Computed values

MgTiIr2Sb2 (No. 115)
functional: DFT-r2SCAN
crystallographic density D_x: 9.77 g/cm3
energy relative to the most stable decomposition products: 32 meV per atom
E_coh per atom: 4.97 eV atom⁻¹
DOS(E_F): 0.45 per eV per atom

TlZn26S26F (No. 1)
functional: DFT-r2SCAN
crystallographic density D_x: 4.31 g/cm3
E_coh per atom: 3.17 eV atom⁻¹

KAcSbH (No. 129)
functional: r2SCAN+rVV10
crystallographic density D_x: 5.25 g/cm3
energy relative to the most stable decomposition products: 153 meV per atom
E_coh per atom: 3.24 eV atom⁻¹

Sr2YSbO6 (P21/c)
functional: DFT-r2SCAN
crystallographic density D_x: 5.69 g/cm3
energy relative to the most stable decomposition products: -72 meV per atom
E_coh per atom: 5.67 eV atom⁻¹

Pb2ZnTeO6 (R-3)
functional: DFT-r2SCAN
crystallographic density D_x: 9.07 g/cm3
energy relative to the most stable decomposition products: 33 meV per atom
E_coh per atom: 3.94 eV atom⁻¹

Li3OI (Pm-3m)
functional: DFT-r2SCAN
crystallographic density D_x: 3.85 g/cm3
energy relative to the most stable decomposition products: 120 meV per atom
E_coh per atom: 3.39 eV atom⁻¹

La4Ni2CdSn (No. 11)
functional: DFT-r2SCAN
crystallographic density D_x: 6.67 g/cm3
energy relative to the most stable decomposition products: 22 meV per atom
E_coh per atom: 4.15 eV atom⁻¹
DOS(E_F): 0.76 per eV per atom

orthorhombic antiperovskite Ca3PN
functional: r2SCAN+rVV10
crystallographic density D_x: 2.66 g/cm3
energy relative to the most stable decomposition products: -114 meV per atom
E_coh per atom: 4.28 eV atom⁻¹

ReAlSi (I4mm)
functional: DFT-r2SCAN
crystallographic density D_x: 9.94 g/cm3
energy relative to the most stable decomposition products: 13 meV per atom
E_coh per atom: 5.73 eV atom⁻¹

Rh2PtCu (No. 160)
functional: DFT-r2SCAN
crystallographic density D_x: 14.08 g/cm3
energy relative to the most stable decomposition products: 73 meV per atom
E_coh per atom: 5.13 eV atom⁻¹
DOS(E_F): 1.25 per eV per atom

Ba3Ca2LaSi3 (Pmmn)
functional: DFT-PBE
crystallographic density D_x: 3.85 g/cm3
E_coh per atom: 3.45 eV atom⁻¹
DOS(E_F): 0.64 per eV per atom

BaTaN2 (No. 166)
functional: DFT-PBE
crystallographic density D_x: 9.87 g/cm3
E_coh per atom: 6.00 eV atom⁻¹
DOS(E_F): 0.34 per eV per atom

ZrIr4PtAl2 (No. 123)
functional: DFT-r2SCAN
crystallographic density D_x: 15.73 g/cm3
energy relative to the most stable decomposition products: 57 meV per atom
E_coh per atom: 6.80 eV atom⁻¹
DOS(E_F): 0.59 per eV per atom

ZrRuSi (No. 62)
functional: DFT-PBEsol
crystallographic density D_x: 7.72 g/cm3
DOS(E_F): 0.44 per eV per atom

ordered Rb0.5Na1.5ThP2 (No. 164)
functional: r2SCAN+rVV10
crystallographic density D_x: 4.38 g/cm3
energy relative to the most stable decomposition products: 59 meV per atom
E_coh per atom: 4.06 eV atom⁻¹

Mo12Al3Si (Pmmm)
functional: DFT-r2SCAN
crystallographic density D_x: 8.73 g/cm3
energy relative to the most stable decomposition products: -3 meV per atom
E_coh per atom: 5.47 eV atom⁻¹
DOS(E_F): 0.50 per eV per atom

rubidium hydroxide (No. 62)
functional: DFT-r2SCAN
crystallographic density D_x: 3.38 g/cm3
energy relative to the most stable decomposition products: 16 meV per atom
measured: RbOH (P21/m): density 3.203 g/cm³ (284 K)

Ni4Tl2As3 (No. 160)
functional: DFT-r2SCAN
crystallographic density D_x: 9.47 g/cm3
E_coh per atom: 3.60 eV atom⁻¹
DOS(E_F): 0.65 per eV per atom

CoCuGa (No. 10)
functional: DFT-r2SCAN
crystallographic density D_x: 9.13 g/cm3
energy relative to the most stable decomposition products: 31 meV per atom
E_coh per atom: 3.92 eV atom⁻¹
DOS(E_F): 0.32 per eV per atom

PaRu (No. 63)
functional: DFT-PBE
crystallographic density D_x: 13.26 g/cm3
E_coh per atom: 7.44 eV atom⁻¹
DOS(E_F): 1.01 per eV per atom

PrOs2B2 (No. 70)
functional: DFT-r2SCAN
crystallographic density D_x: 11.87 g/cm3
energy relative to the most stable decomposition products: -54 meV per atom
DOS(E_F): 0.35 per eV per atom

KLaPt4 (No. 216)
functional: r2SCAN+rVV10
crystallographic density D_x: 13.71 g/cm3
energy relative to the most stable decomposition products: -53 meV per atom
E_coh per atom: 5.73 eV atom⁻¹
DOS(E_F): 0.68 per eV per atom

spinel cadmium thioaluminate (No. 227)
functional: DFT-r2SCAN
crystallographic density D_x: 3.58 g/cm3
energy relative to the most stable decomposition products: 22 meV per atom
E_coh per atom: 4.01 eV atom⁻¹
measured: density 3.65 g/cm³ (spinel, high-pressure phase, made at 4.5 GPa and 400 C, X-ray density)

ReO3-type uranium trioxide
functional: DFT-r2SCAN
crystallographic density D_x: 6.69 g/cm3
E_coh per atom: 6.72 eV atom⁻¹
measured: density 6.69 g/cm³ (δ, cubic)

Ti3Sn2C2 (No. 164)
functional: DFT-PBE
crystallographic density D_x: 6.30 g/cm3
energy relative to the most stable decomposition products: 52 meV per atom
E_coh per atom: 6.04 eV atom⁻¹
DOS(E_F): 0.21 per eV per atom

BaSr2PdO5 (No. 71)
functional: DFT-r2SCAN
crystallographic density D_x: 6.03 g/cm3
energy relative to the most stable decomposition products: 28 meV per atom
E_coh per atom: 4.91 eV atom⁻¹
DOS(E_F): 0.12 per eV per atom

TbThAl4 (P6/mmm)
functional: DFT-r2SCAN
crystallographic density D_x: 6.29 g/cm3
energy relative to the most stable decomposition products: 33 meV per atom
DOS(E_F): 0.31 per eV per atom

PrPdP (No. 194)
functional: DFT-r2SCAN
crystallographic density D_x: 7.49 g/cm3
energy relative to the most stable decomposition products: -58 meV per atom
DOS(E_F): 0.29 per eV per atom

Cu3PSe2S2 (Pmn21)
functional: r2SCAN+rVV10
crystallographic density D_x: 4.99 g/cm3
energy relative to the most stable decomposition products: 19 meV per atom
E_coh per atom: 3.71 eV atom⁻¹

BaAu2 (No. 191)
functional: DFT-r2SCAN
crystallographic density D_x: 10.36 g/cm3
energy relative to the most stable decomposition products: -63 meV per atom
E_coh per atom: 3.78 eV atom⁻¹
DOS(E_F): 0.29 per eV per atom

CsAu2Sn2 (No. 139)
functional: DFT-r2SCAN
crystallographic density D_x: 8.04 g/cm3
energy relative to the most stable decomposition products: 79 meV per atom
E_coh per atom: 3.05 eV atom⁻¹
DOS(E_F): 0.41 per eV per atom

ThTeCl2 (No. 11)
functional: r2SCAN+D4
crystallographic density D_x: 6.37 g/cm3
energy relative to the most stable decomposition products: 27 meV per atom